HSE06 hybrid DFT run on brucite-type zinc hydroxide finished: computed least direct gap = 4.71 eV
HSE06 hybrid DFT run on Ga2As2Te5 in P-3m1 finished: computed least direct gap = 0.71 eV
HSE06 hybrid DFT run on Li5VOF5 in P4/mmm finished: computed least direct gap = 3.87 eV, density = 3.13 g/cm³
r2SCAN meta-GGA run on Tm2CuO4 in I4/mmm (remark: 4f levels left out) finished: computed least direct gap = 1.16 eV